DFT results

Q: What does r²SCAN give for rhombohedral Zr2WTi2C5 (space group R-3m)?
A: The lattice parameter a is 3.170 Å and the c-axis length is 38.89 Å.

Task: estimate the GGA-PBEsol result for trigonal FeCo3Pd2 (space group P-3m1).
Answer: formation energy from the elements 0.12 eV atom⁻¹